HSEsol gives In3GaSb4 (space group P-4m2) a calculated electronic band gap of 0.4 eV.